Simulation summary

We ran optB88-vdW//r2SCAN+rVV10 on tetrakis(dimethylamido)zirconium adsorbed on a full inhibitor layer of (dimethylamino)trimethylsilane (bound by SiMe3(NMe2) + H* → SiC3H9* + C2H7N; 2.8 per nm²) on amorphous SiO2 with 4.1 OH per nm² (1.45 nm² cell) (remark: not checked against measurements; one patch of a glass that a learned potential made; the slab has a lower form) and found that its molecular adsorption energy (negative if bound) is -1.01 eV.